1. 4H-SiC (P63mc), interstitial C next to interstitial F, 4H polytype, charge -2, spin 1/2, about Cs symmetry: DD-PBE0 on HSE06 geometries spin population summed over all C atoms 0.77 electrons, spin population summed over all F atoms 0.00 electrons, spin population summed over all Si atoms 0.23 electrons